First-principles data

According to r²SCAN+U, trigonal Ti2NbO6 (P-31m, No. 162) has a volume of 10.7 Å3/atom. At the r²SCAN+U level, monoclinic AgCoTeO6 (Cc, No. 9) shows a C46 of 2.9 GPa. At the DFT (r2SCAN) level, monoclinic Fe2As3S (Pm, No. 6) shows an average QTAIM charge of Fe of 0.47 e, an average QTAIM charge of As of -0.11 e and an average QTAIM charge of S of -0.60 e. According to hybrid DFT (HSE06), triclinic Rb2MoS3 (P-1, No. 2) has a calculated band-gap energy of 1.37 eV. According to DFT (r2SCAN), tetragonal PbPd2O4 (I41/a, No. 88) has a C16 of 22.1 GPa. According to DFT (r2SCAN), Pd2ZrGa (P63/mmc) has an elastic shear modulus of 50.7 GPa, a Young's modulus E of 138 GPa, a Poisson's ratio of 0.36, a density ρ of 9.10 g/cm^3, a bulk modulus of elasticity of 160 GPa and a universal anisotropy index A^U of 0.29. According to DFT (r2SCAN), tetragonal Fe7Ge (I4/mmm, No. 139) has an interband ε2 at 3 eV of 13 and an interband ε2 at 5 eV of 6.3. At the DFT (r2SCAN) level, cubic TiNbCrIr (F-43m, No. 216) shows a R at λ = 450 nm of 63 %, a R at λ = 550 nm of 63 %, a R at λ = 633 nm of 66 % and a R at λ = 650 nm of 67 %. At the DFT (r2SCAN) level, ZrPd2Al3 (P6/mmm) shows an elastic shear modulus of 82.3 GPa, a Young's modulus E of 208 GPa, a Poisson's ratio of 0.26, a density ρ of 6.49 g/cm^3, a bulk modulus of elasticity of 145 GPa and a universal anisotropy index A^U of 0.06. At the DFT (r2SCAN) level, K2Hg7 (P-3m1) shows an elastic shear modulus of 5.2 GPa, a Young's modulus E of 14.3 GPa, a Poisson's ratio of 0.38, a density ρ of 9.29 g/cm^3, a bulk modulus of elasticity of 18.9 GPa and a universal anisotropy index A^U of 2.0. At the r²SCAN+rVV10 level, Rb2MgCdAs2 (P-4m2) shows a density of states effective mass for electrons of 0.14 m_0, a Nc at 300 K of 1.3e+18 cm^-3, an energy separation to the next conduction band of 0.65 eV, a hole effective mass of 0.59 m_0, a density of states effective mass of holes of 1.9 m_0 and a valence-band effective DOS at 300 K of 6.4e+19 cm^-3. According to DFT (r2SCAN), Ti4ZnGa5 (P4/m) has a plasma energy of 3.21 eV, an rms Fermi velocity ⟨v_F²⟩^(1/2) of 3.38 ×10⁵ m/s, a bulk resistivity × electron mean free path of 17.8 ×10⁻¹⁶ Ω m², a minimum plasma frequency of 2.95 eV, a ħω_p (max) of 3.34 eV and a resistivity scaling figure of merit ρλ for the best axis of 17.3 ×10⁻¹⁶ Ω m². According to DFT (r2SCAN), orthorhombic Y5Mg13Zn5 (Cmcm, No. 63) has a ΔEf of -0.21 eV per atom. At the DFT (r2SCAN) level, hexagonal ZrTi5 (P-62m, No. 189) shows an elastic shear modulus of 44.0 GPa, a Young's modulus E of 117 GPa, a Poisson's ratio of 0.33, a density ρ of 4.99 g/cm^3, a bulk modulus of elasticity of 111 GPa and a universal anisotropy index A^U of 0.11. According to r²SCAN+rVV10 shifted to the HSE06 gap, rhombohedral Cs3Cu3As2 (R-3m, No. 166) has a long-wavelength index of refraction of 2.58, an ε_inf of 6.63, a n at 589 nm of 3.09, a long-wavelength refractive-index anisotropy of 0.094, a birefringence (λ = 589 nm) of 0.189 and a direct optical absorption onset E_onset at 1 μm⁻¹ of 2.08 eV. According to DFT (r2SCAN), rhombohedral Y2Cu2Zn15 (R-3m, No. 166) has a mean Bader atomic volume of yttrium of 16.3 Å³, a mean Bader atomic volume of copper of 14.6 Å³ and a mean Bader atomic volume of zinc of 15.1 Å³. According to r²SCAN+U, trigonal PbCoOsO6 (P312, No. 149) has a net spin moment of 0.00 μB/atom. At the DFT (r2SCAN) level, rhombohedral Mg2PtZn3 (R-3m, No. 166) shows a n(Pt 5d) per atom summed over filled states of 9.4, a band center ε_5d − EF of occupied Pt states of -3.73 eV, a n(Zn 3d) per atom summed over filled states of 10 and a band center ε_3d − EF of occupied Zn states of -7.79 eV. According to DFT (r2SCAN), monoclinic Sr2AgAu6Al (C2/m, No. 12) has an unscreened Drude plasma energy of 4.08 eV, a smallest principal Drude plasma energy ħω_p of 3.32 eV, a plasmonic quality factor −ε1/ε2 at 633 nm of 0.51, a total solar absorptance of an opaque surface of 36 %, a visible transmittance T_vis at a film thickness of 10 nm of 30 % and a hyperbolic spectral bandwidth Δ(ħω) of 0.00 eV. According to r²SCAN+rVV10, tetragonal CaBiSe2F (P4/nmm, No. 129) has a density of states effective mass for electrons of 0.95 m_0, a Nc at 300 K of 2.3e+19 cm^-3, an energy separation to the next conduction band of 0.07 eV, a hole effective mass of 0.20 m_0, a density of states effective mass of holes of 1.3 m_0 and a valence-band effective DOS at 300 K of 3.7e+19 cm^-3. According to DFT (r2SCAN), Cs2KMg2H7 (I4/mmm) has an in-plane (ab) hole effective mass of 0.82 m_0 and a mh* along c of 6.0 m_0. According to DFT (r2SCAN), orthorhombic Sc5AgIn6 (Immm, No. 71) has a logarithmic derivative of the magnetic moment with respect to volume of 0.33 and a bulk modulus of elasticity of 70.9 GPa. According to DFT (r2SCAN), monoclinic Sc3Pd7Si4 (C2/m, No. 12) has an incompressibility of 153 GPa. According to DFT (r2SCAN), orthorhombic Gd3Ni2Hg2 (Cmmm, No. 65) has a n(Hg 5d) per atom summed over filled states of 9.8 and a band center ε_5d − EF of occupied Hg states of -7.62 eV. According to DFT (r2SCAN), orthorhombic Ni2PdSb (Pmmn, No. 59) has a Re(ε) at 633 nm of -1.4 and an ε2 at 633 nm of 15. According to r²SCAN+rVV10, rhombohedral Ba2RhGa (R3m, No. 160) has an interband ε2 at 3 eV of 8.8 and an interband ε2 at 5 eV of 1.8. At the r²SCAN+rVV10 shifted to the HSE06 gap level, monoclinic AgSnCl6 (C2/m, No. 12) shows a calculated absorption threshold measured from the band-gap energy of 0.08 eV, a direct optical absorption onset E_onset at 10 μm⁻¹ of 1.68 eV, a direct absorption coefficient at 589 nm of 0.93 per μm and an ideal solar cell efficiency for a 0.5 μm thick absorber with direct absorption only of 24.4 %. At the r²SCAN+rVV10 level, orthorhombic NpHfSe4 (Imma, No. 74) shows a shortest Hf–Se bond length of 2.67 Å and a shortest Np–Se bond length of 2.82 Å. At the r²SCAN + SOC level, trigonal FrLiSnF6 (P312, No. 149) shows a spin splitting ΔEVB of 3 meV and a spin-orbit-induced spin splitting in the conduction band of 0.00 meV. According to r²SCAN+rVV10, NaHgReO4 (Cmcm) has a mh* along c of 1.7 m_0, a hole effective mass along a of 2.7 m_0 and a mh* (∥ b) of 15 m_0. According to DFT (r2SCAN), Ca2Zn4In3Ga (P-4m2) has a n(Zn 3d) per atom summed over filled states of 10, a band center ε_3d − EF of occupied Zn states of -7.52 eV, a n(In 5s) per atom summed over filled states of 1.5, a band center ε_5s − EF of occupied In states of -5.78 eV, a n(In 5p) per atom summed over filled states of 3.2 and a band center ε_5p − EF of occupied In states of -2.46 eV. According to r²SCAN + SOC, triclinic C9H13AgBr2N4S (P-1, No. 2) has a spin splitting ΔEVB of 0.00 meV, a linear spin-splitting coefficient for holes of 0.00 eV Å, a spin-orbit-induced spin splitting in the conduction band of 0.00 meV and a conduction-band spin-splitting coefficient α of 0.00 eV Å.